Computed values

formula	space group	system	method	remark	result
Nb3Si2	P4/mbm	r2SCAN-optimized geometry	r²SCAN+SOC	-	ballistic conductance per area (across the (001) plane) 0.426 ×10¹⁵ S/m²; ballistic conductance per area (across the (100) plane) 0.610 ×10¹⁵ S/m²; ballistic conductance per area (across the (110) plane) 0.587 ×10¹⁵ S/m²; ballistic conductance per area (across the (101) plane) 0.483 ×10¹⁵ S/m²; ballistic conductance per area (across the (111) plane) 0.509 ×10¹⁵ S/m²
B1 zirconium nitride	-	-	r²SCAN+SOC	not checked against measurements	ballistic conductance per area (across the (001) plane) 1.05 ×10¹⁵ S/m²; ballistic conductance per area (across the (110) plane) 1.13 ×10¹⁵ S/m²; ballistic conductance per area (across the (111) plane) 1.16 ×10¹⁵ S/m²; ballistic conductance per area (mean over all planes) 1.12 ×10¹⁵ S/m²
NiAs2	Pbca	r2SCAN structure, axes a < b < c	HSE06	-	ballistic conductance per area (across the (001) plane) 0.117 ×10¹⁵ S/m²; ballistic conductance per area (across the (100) plane) 0.0979 ×10¹⁵ S/m²; ballistic conductance per area (across the (010) plane) 0.101 ×10¹⁵ S/m²; ballistic conductance per area (across the (110) plane) 0.102 ×10¹⁵ S/m²; ballistic conductance per area (across the (101) plane) 0.104 ×10¹⁵ S/m²; ballistic conductance per area (across the (011) plane) 0.113 ×10¹⁵ S/m²
Lu3Pd2Ga9	Immm	r2SCAN structure, axes a < b < c	r²SCAN+SOC	-	ballistic conductance per area (across the (111) plane) 0.224 ×10¹⁵ S/m²